Computed values

| Compound | Symmetry | System | Method | Remark | Result |
|---|---|---|---|---|---|
| tetragonal Sn2AgPdLa | P4/nmm, No. 129 | point defect V_Sn[0] (4-fold site), periodic cell with 30 atoms | DFT (PBEsol) | - | average DOS within approximately ±0.4 eV of the Fermi level 0.479 states/eV per atom |
| Ti3Te5 | P-1 | - | DFT (PBEsol) | - | average DOS within approximately ±0.4 eV of the Fermi level 0.658 states/eV per atom |
| Zr3Co2Ga4 | P-6 | neutral Co-on-Ga antisite (9-fold site), 27-atom cell | DFT (PBEsol) | - | average DOS within approximately ±0.4 eV of the Fermi level 0.691 states/eV per atom |
| Co4Pt5Ni | P4/mmm | Mn substituting for Co (site 2 of 2), 12.5% Mn | DFT-LDA | - | average DOS within approximately ±0.4 eV of the Fermi level 1.369 states/eV per atom; spin polarization near the Fermi level -32.66 %; total spin magnetic moment of the cell 20.57 Bohr magnetons; highest spin moment of any atom 3.273 Bohr magnetons |
| ZrCuGe | I4/mmm | In substituting for Ge, 1 in 10 | r2SCAN+SOC | - | average DOS within approximately ±0.4 eV of the Fermi level 0.361 states/eV per atom |
| tetragonal PtFe4 | I4/m, No. 87 | point defect Ga_Pt, 1 in every 5 substituted | r2SCAN+rVV10 | - | average DOS within approximately ±0.4 eV of the Fermi level 0.522 states/eV per atom; spin polarization near the Fermi level -44.08 %; total spin magnetic moment of the cell 58.14 Bohr magnetons; highest spin moment of any atom 2.977 Bohr magnetons |
| tetragonal NiCo5Se8 | I-4m2, No. 119 | - | r2SCAN meta-GGA | - | average DOS within approximately ±0.4 eV of the Fermi level 0.613 states/eV per atom |
| hexagonal GaZnZr4C2 | P-6m2, No. 187 | - | HSE06 hybrid DFT | - | average DOS within approximately ±0.4 eV of the Fermi level 0.424 states/eV per atom |
| tetragonal Ir9ZrSc2 | P4/mmm, No. 123 | point defect V_Ir[0] (site 3 of 4), periodic cell with 24 atoms | r2SCAN meta-GGA | - | average DOS within approximately ±0.4 eV of the Fermi level 0.832 states/eV per atom |
| trigonal AlFeMn7Ta3 | P3m1, No. 156 | - | r2SCAN+rVV10 | - | average DOS within approximately ±0.4 eV of the Fermi level 0.858 states/eV per atom; spin polarization near the Fermi level 27.93 %; highest spin moment of any atom 1.915 Bohr magnetons |
| trigonal Ga2Zn2CaBa | P-3m1, No. 164 | - | HSE06 hybrid DFT | - | average DOS within approximately ±0.4 eV of the Fermi level 0.392 states/eV per atom |
| cubic SnTa3 | Pm-3n, No. 223 | point defect Cr_Sn, 1 in every 8 substituted | r2SCAN meta-GGA | - | average DOS within approximately ±0.4 eV of the Fermi level 0.891 states/eV per atom |
| Ti5Sn3 | P63/mcm | Sb substituting for Sn, 1 in 12 | optB86b-vdW | - | average DOS within approximately ±0.4 eV of the Fermi level 0.977 states/eV per atom |
| orthorhombic Pt5Ba8 | Amm2, No. 38 | - | DFT (PBEsol) | - | average DOS within approximately ±0.4 eV of the Fermi level 0.592 states/eV per atom |
| monoclinic Bi2Sc3Se | C2/m, No. 12 | point defect V_Bi[0] (site 2 of 3), periodic cell with 36 atoms | r2SCAN meta-GGA | - | average DOS within approximately ±0.4 eV of the Fermi level 0.483 states/eV per atom |
| IrAl3 | P63/mmc | Sn substituting for Ir, 5.56% Sn | r2SCAN meta-GGA | - | average DOS within approximately ±0.4 eV of the Fermi level 0.203 states/eV per atom |
| La2Rh3AlSi4 | P-4m2 | neutral Si vacancy (site 2 of 3), 30-atom cell | rev-vdW-DF2 | doubtful: the average over energy may be far from the value at the Fermi level itself, and can even change the other way | average DOS within approximately ±0.4 eV of the Fermi level 0.577 states/eV per atom |
| orthorhombic Au5AgGe2 | Amm2, No. 38 | - | r2SCAN-L | - | average DOS within approximately ±0.4 eV of the Fermi level 0.314 states/eV per atom |
| hexagonal AlAg2 | P-62m, No. 189 | point defect Ag_Al[0] (site 1 of 2), periodic cell with 27 atoms | DFT (PBEsol) | doubtful | average DOS within approximately ±0.4 eV of the Fermi level 0.201 states/eV per atom |
| CaLaAuCu | F-43m | - | HSE06 hybrid DFT | - | average DOS within approximately ±0.4 eV of the Fermi level 0.567 states/eV per atom |
| tetragonal PtCo2Fe13 | P4/mmm, No. 123 | point defect Ni_Fe (site 4 of 4), 7.69% Ni doping | optB88-vdW | - | average DOS within approximately ±0.4 eV of the Fermi level 0.874 states/eV per atom; spin polarization near the Fermi level -36.99 %; total spin magnetic moment of the cell 35.65 Bohr magnetons; highest spin moment of any atom 2.650 Bohr magnetons |
| orthorhombic SnSb3 | Pmm2, No. 25 | point defect Bi_Sb (next to 2 Sb and 4 Sn), 1 in every 24 substituted | SCAN+rVV10 | doubtful: the cells may differ in a second way, such as a distortion that only some of them made, so their differences needn't come from the stated change | average DOS within approximately ±0.4 eV of the Fermi level 0.470 states/eV per atom |
| hexagonal Ir3HfCa2 | P6_3/mmc, No. 194 | - | HSE06 hybrid DFT | - | average DOS within approximately ±0.4 eV of the Fermi level 0.477 states/eV per atom |
| RuRhGa2 | P4/mmm | neutral Rh vacancy, 32-atom cell | r2SCAN+SOC | - | average DOS within approximately ±0.4 eV of the Fermi level 0.401 states/eV per atom |
| tetragonal NiCaAsN | P4/nmm, No. 129 | point defect Ti_Ca, 1 in every 8 substituted | rev-vdW-DF2 | - | average DOS within approximately ±0.4 eV of the Fermi level 0.378 states/eV per atom |
| Ca2IrSn8 | P4/mmm | neutral Sn vacancy (site 2 of 3), 33-atom cell | HSE06 hybrid DFT | - | average DOS within approximately ±0.4 eV of the Fermi level 0.362 states/eV per atom |
| delta′-NbN | P63/mmc | Co substituting for Nb, 1 in 24 | AM05 | - | average DOS within approximately ±0.4 eV of the Fermi level 0.291 states/eV per atom; spin polarization near the Fermi level -17.89 %; total spin magnetic moment of the cell 2.092 Bohr magnetons; highest spin moment of any atom 1.772 Bohr magnetons |
| orthorhombic Ta4SeS | Imma, No. 74 | - | vdW-DF-cx | - | average DOS within approximately ±0.4 eV of the Fermi level 0.565 states/eV per atom |
| tetragonal Rh2MoMg | P4/mmm, No. 123 | - | r2SCAN meta-GGA | - | average DOS within approximately ±0.4 eV of the Fermi level 0.628 states/eV per atom |
| trigonal Pb2ScBa3O9 | P-3m1, No. 164 | point defect V_Pb[0], periodic cell with 30 atoms | LAK | doubtful: the cell, or its vacuum, may be too small for this result | average DOS within approximately ±0.4 eV of the Fermi level 0.491 states/eV per atom |
| δ-Ni2Al3 | P-3m1, No. 164 | point defect Sc_Al (6-fold site), 1 in every 18 substituted | HISS | - | average DOS within approximately ±0.4 eV of the Fermi level 0.221 states/eV per atom |
| monoclinic Pt3YP | Pm, No. 6 | - | r2SCAN+rVV10+SOC | - | average DOS within approximately ±0.4 eV of the Fermi level 0.453 states/eV per atom |